DFT results

compound & space group & case & functional & remark & result & experimental value \\
\hline
Al$_{3}$Co$_{4}$Fe & No. 123 & using the FeCo$_{4}$Ga$_{3}$ cell parameters & DFT (r2SCAN) & - & magnetic moment per atom 0.68 Bohr magnetons per atom & - \\
Ta3Ir5 & Amm2 & - & r2SCAN+SOC & - & V/N 15.4 Å3/atom & - \\
AgScTe$_{2}$ & No. 160 & - & RPA@r2SCAN & - & formation enthalpy -0.90 eV per atom & - \\
Sc4AuAg3 & P4/mmm & - & hybrid DFT (HSE06) & - & formation enthalpy -0.43 eV per atom & - \\
Ta$_{2}$BP & No. 194 & - & revTPSS & - & V/N 13.8 Å3/atom & - \\
InGaSe2 & P3m1 & at 1.5 GPa & HSE06+D3 & - & unit cell dimension a 3.849 Å; lattice parameter c 16.14 Å; ρ 5.494 g/cc; mean NN distance 2.537 Å; min. Ga–1NN distance 2.480 Å; longest Ga bond length in the first coordination shell 2.604 Å & - \\
HgTl2ClF & I-4m2 & - & PET-MAD-S 1.6 (machine-learned potential) & - & V/N 30.5 Å3/atom & - \\
Al$_{2}$GaFe$_{3}$ & No. 123 & - & AM05 & doubtful: the cell isn't fully relaxed & magnetic moment per atom 0.21 Bohr magnetons per atom & - \\
AlK$_{2}$F$_{6}$ & No. 164 & - & BEEF-vdW & - & V/N 15.4 Å3/atom & - \\
Pd$_{3}$Ti$_{2}$Mg & No. 123 & - & DFT (r2SCAN) & - & density of electronic states g(E) within roughly 0.2 eV on either side of the Fermi level 1.004 states/eV per atom & - \\
Cu2NiSiS3Te & Cm & - & hybrid DFT (HSE06) & - & formation enthalpy -0.51 eV per atom & - \\
Au$_{3}$Rb$_{2}$KCs$_{3}$Cl$_{3}$ & No. 8 & - & DFT (PBEsol) & - & V/N 39.4 Å3/atom & - \\
15R-SiC & R3m & +1.6% uniaxial strain along [11-20] & DFT (r2SCAN) & - & lowest ω$_{opt}$(Γ) (< 0 if imaginary) 169.1 1/cm & - \\
W$_{2}$ZrS$_{5}$Se & No. 8 & (001)-plane biaxial strain: +1.5% & r2SCAN+rVV10 & - & strain energy E$_{s}$ 3.343 meV/atom; average of the two in-plane principal stresses (tension taken as positive) 1.705 GPa & - \\
SiGe & No. 166 & - & PBEsol on HSE06 bands+SOC & - & orientation-averaged electron mobility at 300 K 1098 cm2/V·s; basal-plane component of the electron mobility tensor at 300 K 1106 cm2/V·s; 300 K electron mobility along the crystallographic c-axis 1082 cm2/V·s; average electron mobility in the strained plane at 300 K 1106 cm2/V·s; electron mobility perpendicular to the strained plane at 300 K 1082 cm2/V·s & - \\
ZrSc$_{2}$MgO & No. 123 & - & HISS & without LO-TO splitting & highest phonon wavenumber at q = 0 (without LO–TO splitting) 454 1/cm & - \\
AlRuBa$_{2}$O$_{6}$ & No. 225 & +4.5% shear, axes [110] and [001] & v2-sregTM & not the ground state & largest local spin magnetic moment μ$_{spin}$ 1.825 μB & - \\
MoRbTeO$_{6}$ & No. 149 & +1% axial strain in the [0001] direction & PBEsol+DMFT & - & calculated VBM–CBM gap 0.00 eV & - \\
TaSbV$_{2}$O$_{10}$ & No. 38 & - & DFT (r2SCAN) & - & formation enthalpy -2.23 eV per atom & - \\
In4SSeTe4 & Pm & on the lattice of Sb4SSeTe4 & r2SCAN+D3(BJ) & - & mean NN distance 2.748 Å; mean distance d$_{avg}$ of the 6 nearest atoms from the In site 2.986 Å & - \\
rock salt CaSe & - & - & DFT-LDA & - & calculated VBM–CBM gap 1.70 eV & band gap = 3.85 eV (NaCl type, single crystal, 2 K, indirect, X conduction band to Γ valence band) \\
IrMn$_{5}$ & No. 12 & - & MACE-MPA-0 (machine-learned potential) & not the ground state; without LO-TO splitting & highest phonon wavenumber at q = 0 (without LO–TO splitting) 212 1/cm & - \\
AlIn$_{2}$ScN$_{4}$ & No. 160 & (0001)-plane biaxial strain: -1% & DFT (r2SCAN) & - & V/N 11.1 Å3/atom & - \\
TiSi$_{3}$C$_{4}$ & No. 25 & - & AM05 & - & V/N 11.1 Å3/atom & - \\
PbSn$_{4}$GeSi$_{2}$ & No. 82 & - & hybrid DFT (HSE06) & - & calculated VBM–CBM gap 0.00 eV & - \\
Zn$_{3}$V$_{2}$NbTi$_{6}$ & No. 65 & - & DFT (PBEsol) & - & density of electronic states g(E) within roughly 0.4 eV on either side of the Fermi level 1.324 states/eV per atom; highest Γ-point phonon frequency of the simulation cell 265.6 1/cm; E$_{mix}$ (ref. Ti$_{2}$VZn and Ti$_{2}$NbZn, both P4/mmm) 8.932 meV/atom & - \\
MoTi$_{3}$Si$_{2}$ & No. 42 & +2% axial strain in the [010] direction & r2SCAN+SOC & - & V/N 15.2 Å3/atom & - \\
Pt$_{6}$ScY$_{2}$Ca$_{3}$ & No. 5 & - & DFT (PBEsol) & - & density of electronic states g(E) within roughly 0.4 eV on either side of the Fermi level 0.478 states/eV per atom; Hill-averaged shear modulus G$_{H}$ 32.04 GPa; Young's modulus E in the Hill approximation 85.80 GPa; highest Γ-point phonon frequency of the simulation cell 225.2 1/cm; E$_{mix}$ (ref. CaYPt$_{2}$ and CaScPt$_{2}$, both Amm2) 3.201 meV/atom; Poisson's ratio ν$_{H}$ in the Hill approximation 0.339 & - \\
NbB$_{2}$ & No. 166 & - & DFT (r2SCAN) & - & bulk modulus 240 GPa & - \\
CdCN$_{2}$ & No. 166 & +0.75% axial strain in the [11$\bar{2}$0] direction & r2SCAN+rVV10 & - & strain energy E$_{s}$ 0.191 meV/atom; uniaxial stress σ (positive in tension) 0.624 GPa & - \\
ZnCo$_{2}$Y$_{3}$ & No. 123 & - & DFT (r2SCAN) & - & magnetic moment per atom 0.19 Bohr magnetons per atom & - \\
Sr4P2HBr & R-3m & - & DFT (r2SCAN) & - & m$_{e}$* 0.71 m₀ & - \\